Simulation summary

Co2Mn3FeP6O24 in P1 by r²SCAN+U => density-of-states mass of conduction electrons 1.6 mₑ, NC (300 K) 5.2e+19 per cm³, gap to the next-higher conduction band in the same spin channel 0.38 eV, energy of the opposite-spin conduction band minimum above the CBM 0.37 eV, mh* 3.6 mₑ, m*_DOS,h 2.7 mₑ
La2RhGe2 in C2/m by r²SCAN => ε′(633 nm) 2.6, optical dielectric constant (imaginary part, 633 nm) 16
KPdCmO3 in C2/m by r²SCAN => net magnetic moment 0.00 μB per formula unit
Rb2VSe2S in C2/m by r²SCAN+rVV10 => net spin moment 0.00 Bohr magnetons per atom
Mn2LaGeN in Cmcm by r²SCAN => Vzz(N) -0.78 ×10²¹ V/m², asymmetry parameter η of the N EFG tensor 0.97, modulus of the nitrogen nuclear quadrupole coupling e²Qq/h 0.387 MHz, highest-frequency N NQR line 0.384 MHz
Mg2CuGeSe4 in I-42m by r²SCAN+rVV10 => Vzz(Se) 21.9 ×10²¹ V/m², asymmetry parameter η of the Se EFG tensor 0.18
ZrAl3-type InPd3 in I4/mmm by r²SCAN => optical absorption per unit volume of a small spherical particle in water between 400 and 700 nm 18 μm²/μm³, optical absorption per unit volume of a small spherical particle in water between 700 and 1350 nm 3.2 μm²/μm³
In2CuIr2FeTi2 in P-4m2 by r²SCAN => modulus of the indium nuclear quadrupole coupling e²Qq/h 47.5 MHz, highest-frequency In NQR line 7.39 MHz
Ga3CuCa3 in C2/m by r²SCAN => volume 23.3 Å³ per atom
Zn5Au5Ba2 in Amm2 by r²SCAN => ΔHf -0.54 eV atom⁻¹
AgIrYCa in P4mm by r²SCAN => optical reflectivity R at 450 nm 41 %, optical reflectivity R at 550 nm 55 %, optical reflectivity R at 633 nm 61 %, optical reflectivity R at 650 nm 62 %
Y2Ga8Al in P4/mmm by r²SCAN => interband imaginary permittivity ε″ at 3 eV 13, interband imaginary permittivity ε″ at 5 eV 7.4